First-principles data

Neutral lanthanum on the platinum site in La<sub>3</sub>Pt<sub>2</sub>Si<sub>4</sub> (No. 12) (27-atom cell, from the pure elements) was studied in PET-MAD-S 1.6 (machine-learned potential), where its formation energy equals 4.02 eV.